First-principles data

Formula  Symmetry  Functional  Result
SrCoP2O7  P21/c  r2SCAN+U  Sr-projected mean phonon frequency 131 cm^-1; Co-projected mean phonon frequency 198 cm^-1; P-projected mean phonon frequency 642 cm^-1; O-projected mean phonon frequency 517 cm^-1
tetragonal strontium lanthanum gallate  I4mm, #107  r²SCAN  Sr-projected mean phonon frequency 149 cm^-1; La-projected mean phonon frequency 132 cm^-1; Ga-projected mean phonon frequency 244 cm^-1; O-projected mean phonon frequency 372 cm^-1
monoclinic Na$_2$NiF$_5$  C2/c, #15  r2SCAN+U  Na-projected mean phonon frequency 201 cm^-1; Ni-projected mean phonon frequency 324 cm^-1; F-projected mean phonon frequency 300 cm^-1
orthorhombic lithium aluminum diselenide  Pna2$_1$, #33  r²SCAN  Li-projected mean phonon frequency 312 cm^-1; Al-projected mean phonon frequency 315 cm^-1; Se-projected mean phonon frequency 139 cm^-1
orthorhombic Ca$_2$MnAs$_2$  Ibam, #72  r²SCAN  Ca-projected mean phonon frequency 162 cm^-1; Mn-projected mean phonon frequency 183 cm^-1; As-projected mean phonon frequency 141 cm^-1
monoclinic BaVO$_2$(PO$_4$)  P2$_1$/c, #14  r²SCAN  Ba-projected mean phonon frequency 94 cm^-1; V-projected mean phonon frequency 367 cm^-1; P-projected mean phonon frequency 624 cm^-1; O-projected mean phonon frequency 484 cm^-1
tetragonal Cu$_2$CdO$_4$  I4$_1$/a, #88  r²SCAN  Cu-projected mean phonon frequency 283 cm^-1; Cd-projected mean phonon frequency 123 cm^-1; O-projected mean phonon frequency 458 cm^-1
orthorhombic Ba$_6$As$_3$O  Cmc2$_1$, #36  r2SCAN+rVV10  centroid of the phonon DOS 105 cm^-1; θ$_D$ (from mean phonon frequency) 202 K; largest phonon band gap 106 cm^-1; vibrational zero-point energy 19.6 meV/atom; c$_V$(298 K) 0.228 J g⁻¹ K⁻¹
hexagonal MnPtGa  -  r²SCAN  Mn-projected mean phonon frequency 165 cm^-1; Pt-projected mean phonon frequency 98 cm^-1; Ga-projected mean phonon frequency 167 cm^-1
hexagonal chromium diboride  P6$_3$/mmc, #194  r²SCAN  Cr-projected mean phonon frequency 313 cm^-1; B-projected mean phonon frequency 666 cm^-1
tetragonal GeSi$_2$As$_4$  I$\bar{4}$2m, #121  r²SCAN  Ge-projected mean phonon frequency 186 cm^-1; Si-projected mean phonon frequency 322 cm^-1; As-projected mean phonon frequency 164 cm^-1
triclinic Li$_2$C$_2$O$_2$N$_8$·4H$_2$O  P$\bar{1}$, #2  r2SCAN+rVV10  Li-projected mean phonon frequency 330 cm^-1; C-projected mean phonon frequency 949 cm^-1; O-projected mean phonon frequency 410 cm^-1; N-projected mean phonon frequency 749 cm^-1; H-projected mean phonon frequency 1697 cm^-1
Ba4OF6  P42/nmc  r²SCAN  Ba-projected mean phonon frequency 106 cm^-1; O-projected mean phonon frequency 303 cm^-1; F-projected mean phonon frequency 209 cm^-1
Bi4GeTe6S  P-3m1  r2SCAN+rVV10  Bi-projected mean phonon frequency 70 cm^-1; Ge-projected mean phonon frequency 90 cm^-1; Te-projected mean phonon frequency 94 cm^-1; S-projected mean phonon frequency 158 cm^-1
half-Heusler ScPtBi  -  r²SCAN  Sc-projected mean phonon frequency 205 cm^-1; Pt-projected mean phonon frequency 101 cm^-1; Bi-projected mean phonon frequency 106 cm^-1
trigonal LiPdGaF$_6$  P$\bar{3}$1c, #163  r²SCAN  Li-projected mean phonon frequency 372 cm^-1; Pd-projected mean phonon frequency 160 cm^-1; Ga-projected mean phonon frequency 257 cm^-1; F-projected mean phonon frequency 312 cm^-1
orthorhombic scandium digermanide  Cmcm, #63  r²SCAN  Sc-projected mean phonon frequency 208 cm^-1; Ge-projected mean phonon frequency 144 cm^-1
trigonal Ca$_3$ZnGe$_5$O$_{14}$  P321, #150  r²SCAN  Ca-projected mean phonon frequency 197 cm^-1; Zn-projected mean phonon frequency 182 cm^-1; Ge-projected mean phonon frequency 286 cm^-1; O-projected mean phonon frequency 461 cm^-1
trigonal PtRu$_2$O$_6$  P$\bar{3}$m1, #164  r²SCAN  centroid of the phonon DOS 413 cm^-1; θ$_D$ (from mean phonon frequency) 792 K; largest phonon band gap 42 cm^-1; vibrational zero-point energy 76.8 meV/atom; c$_V$(298 K) 0.324 J g⁻¹ K⁻¹
monoclinic Ag$_2$CdSiSeS$_3$  Cm, #8  r²SCAN  Ag-projected mean phonon frequency 68 cm^-1; Cd-projected mean phonon frequency 91 cm^-1; Si-projected mean phonon frequency 371 cm^-1; Se-projected mean phonon frequency 150 cm^-1; S-projected mean phonon frequency 258 cm^-1
CrSnIrO6  P42nm  r2SCAN+U  centroid of the phonon DOS 409 cm^-1; θ$_D$ (from mean phonon frequency) 785 K; largest phonon band gap 86 cm^-1; vibrational zero-point energy 76.1 meV/atom; c$_V$(298 K) 0.350 J g⁻¹ K⁻¹
Bi2NiInO6  Pc  r2SCAN+U  Bi-projected mean phonon frequency 107 cm^-1; Ni-projected mean phonon frequency 211 cm^-1; In-projected mean phonon frequency 170 cm^-1; O-projected mean phonon frequency 359 cm^-1
ζ-Ti$_4$N$_3$  -  r²SCAN  Ti-projected mean phonon frequency 270 cm^-1; N-projected mean phonon frequency 538 cm^-1
orthorhombic K$_2$Na(CO$_3$)(HCO$_3$)·2H$_2$O  Pnma, #62  r2SCAN+rVV10  K-projected mean phonon frequency 129 cm^-1; Na-projected mean phonon frequency 193 cm^-1; H-projected mean phonon frequency 1670 cm^-1; C-projected mean phonon frequency 995 cm^-1; O-projected mean phonon frequency 452 cm^-1